ZrHf2IrSi4 in Pm | DFT (PBEsol) | average first-shell bond length around the Hf site 2.951 Å